Zr3Co2Cu (space group P4/mmm), (110) surface, 4.5 Å film by PBEsol => density of states within about 0.2 eV of the Fermi level 1.019 states/eV per atom
CaPtPdGa<sub>2</sub> (1 0 0) surface (space group P4/nmm, #129), 8.2 Å film by v2-sregTM => density of states within about 0.2 eV of the Fermi level 0.461 states/eV per atom
Ni<sub>6</sub>In<sub>2</sub>N (1 1 1) surface (space group Fm-3m, #225), 13.0 Å film by r2SCAN+rVV10 => density of states within about 0.2 eV of the Fermi level 0.701 states/eV per atom
TiW<sub>4</sub> (1 0 1) surface (space group I4/m, #87), 8.6 Å film by r2SCAN => density of states within about 0.2 eV of the Fermi level 0.791 states/eV per atom
ScZrBi, (001) slab, about 8 Å thick (on the ordered crystal's own axes), with Lu for the outermost Sc by HSE12s => density of states within about 0.2 eV of the Fermi level 0.553 states/eV per atom
TaRh<sub>2</sub>Al (1 1 0) surface (space group P4/mmm, #123), 4.1 Å film by LDA => density of states within about 0.2 eV of the Fermi level 0.701 states/eV per atom
ZrSi2 (space group Cmcm), (100) surface, 7.3 Å film by SCAN+rVV10 => density of states within about 0.2 eV of the Fermi level 0.680 states/eV per atom
Ca<sub>3</sub>Pd<sub>2</sub>Sn<sub>3</sub> (0 1 0) surface (space group C2/m, #12), 9.2 Å film by BEEF-vdW => density of states within about 0.2 eV of the Fermi level 0.530 states/eV per atom
YZn<sub>2</sub>Ga<sub>2</sub> (1 0 0) surface (space group P4/nmm, #129), 4.1 Å film by PBEsol (remark: doubtful) => density of states within about 0.2 eV of the Fermi level 0.482 states/eV per atom
SrZn2 (space group P63/mmc), (11-20) surface, 8.7 Å film by HSE06 => density of states within about 0.2 eV of the Fermi level 0.475 states/eV per atom
Ti3Ge (space group Cmcm), (010) surface, 9.1 Å film by LDA => density of states within about 0.2 eV of the Fermi level 1.145 states/eV per atom
Sr<sub>2</sub>Cu (1 0 1) surface (space group I4/mcm, #140), 10.3 Å film by r2SCAN+SOC => density of states within about 0.2 eV of the Fermi level 0.826 states/eV per atom
ScPt5Zn4 (space group P4/mmm), (110) surface, 4.1 Å film by r2SCAN => density of states within about 0.2 eV of the Fermi level 0.403 states/eV per atom
MgLaRhGe<sub>2</sub> (1 0 0) surface (space group I-4m2, #119), 10.4 Å film by r2SCAN+SOC => density of states within about 0.2 eV of the Fermi level 0.565 states/eV per atom
BaLaPd<sub>2</sub>Sb<sub>2</sub> (space group P-3m1, #164) by r2SCAN => density of states within about 0.2 eV of the Fermi level 0.297 states/eV per atom
TiNb2Mo3 (space group Cmm2), (010) surface, 9.0 Å film by PBEsol => density of states within about 0.2 eV of the Fermi level 1.157 states/eV per atom
YSc<sub>2</sub>Pd<sub>4</sub>Zn (space group R-3m, #166) by HSE06 => density of states within about 0.2 eV of the Fermi level 0.560 states/eV per atom
Ti<sub>3</sub>NbFe<sub>2</sub> (1 1 0) surface (space group P4/mmm, #123), 8.3 Å film by r2SCAN => density of states within about 0.2 eV of the Fermi level 0.900 states/eV per atom
Sc<sub>4</sub>RhAu<sub>2</sub>Ag (11-20) surface (space group R-3m, #166), 11.8 Å film by r2SCAN+SOC => density of states within about 0.2 eV of the Fermi level 0.700 states/eV per atom
TiV2Mo, (110) film, about 9 Å thick, with Hf for the outermost Ti by HSE06 => density of states within about 0.2 eV of the Fermi level 0.988 states/eV per atom
Hf<sub>2</sub>TaIr (1 1 0) surface (space group P4/mmm, #123), 6.9 Å film by r2SCAN+rVV10 (remark: doubtful) => density of states within about 0.2 eV of the Fermi level 1.135 states/eV per atom
NbMn<sub>2</sub> (10-10) surface (space group P6<sub>3</sub>/mmc, #194), 4.1 Å film by LDA => density of states within about 0.2 eV of the Fermi level 1.600 states/eV per atom, spin polarisation near the Fermi level -16.93 %, largest spin moment on one atom 3.033 μB
MgRhCoSi (space group F-43m, #216) by vdW-DF3-opt2 => density of states within about 0.2 eV of the Fermi level 0.454 states/eV per atom, mean Fermi velocity 3.359 10⁵ m/s
Hf<sub>2</sub>Ge (space group I4/mcm, #140) by HSE03 => density of states within about 0.2 eV of the Fermi level 0.284 states/eV per atom